layered LiRhO$_2$ (No. 166), $\mathrm{Cd_{Li}}$ defect, 1-in-13 replacement / GGA-PBEsol (remark: doubtful: the moment doesn't fit the electron count, so bands are partly filled on this k-mesh) / total spin moment per cell: 0.792 Bohr magnetons / maximum local spin moment: 0.056 Bohr magnetons
(001) NaCl-type NpAs surface, d$_{slab}$ = 14.3 Å / PBEsol+SOC / surface energy: 1.07 J/m²